Computed values

1. intermetallic BaY₂Zr (space group P6̄m2), +1% uniaxial strain along [1-100]: PBEsol average Poisson strain -0.286 %